- bixbyite dysprosium oxide, F at an interstitial site (F_{i}): HSE06 shortest F–Dy bond length, q = +1 2.33 Å